Simulation summary

| formula | symmetry | case | theory | remark | result |
|---|---|---|---|---|---|
| grossular (Al2Ca3O12Si3) | - | nitrogen at the oxygen position | DFT-HSE06 | - | (+2/+1) defect level above the top of the valence band 1.34 eV; (+2/+1) defect level below the bottom of the conduction band 5.72 eV; (+1/0) defect level above the top of the valence band 1.58 eV; (+1/0) defect level below the bottom of the conduction band 5.49 eV; (0/-1) defect level above the top of the valence band 3.16 eV; (0/-1) defect level below the bottom of the conduction band 3.91 eV |
| trigonal B2F2O3Sn | P31m, No. 157 | hydrogen interstitial | DFT-HSE06 | further charges may be stable | (+1/-1) defect level above the top of the valence band 3.42 eV; (+1/-1) defect level below the bottom of the conduction band 2.39 eV |
| Ag3PO4 | P-43n | (211) surface, ending in 2 O over Ag, from the bulk band edges | DFT-HSE06 | - | ionisation energy 7.24 eV |
| monoclinic Ba2GeSe2Te2 (10-4) surface | P2_1/m, No. 11 | top layer Ba0.5Te0.5 (out of Ba2GeSe2Te2), then a half-occupied layer of Ba2GeSe2Te2, Ba1.5GeTe1.5Se2 (out of Ba2GeSe2Te2) and Ba2GeSe2Te2, from the bulk band edges | r2SCAN+rVV10 | - | ionisation energy 3.55 eV |
| orthorhombic BiCu (001) surface | Pmma, No. 51 | top layer Bi, then Bi and Cu | r2SCAN+rVV10 | - | cleavage energy 29.9 meV Å⁻²; tensile surface stress τ averaged over in-plane directions 0.1 N/m |
| triclinic Al17N3O21 | P1, No. 1 | nitrogen vacancy, Wyckoff position 1a (0.86, 0.09, 0.84) | r2SCAN with HSE06 band edges | further charges may be stable | (+3/+2) defect level above the top of the valence band 1.35 eV; (+3/+2) defect level below the bottom of the conduction band 4.51 eV; (+2/+1) defect level above the top of the valence band 1.82 eV; (+2/+1) defect level below the bottom of the conduction band 4.04 eV; (+1/0) defect level above the top of the valence band 5.45 eV; (+1/0) defect level below the bottom of the conduction band 0.42 eV |
| tetragonal AsCuMg (100) surface | P4/nmm, No. 129 | top layer a half-occupied layer of AsCuMg, then AsCuMg, from the bulk band edges | DFT-HSE06 | - | ionisation energy 4.07 eV |
| tetragonal Ge3PdSr (001) surface | I4mm, No. 107 | top layer a half-occupied layer of Sr, then Pd | DFT-r2SCAN | - | vacuum work function 2.01 eV |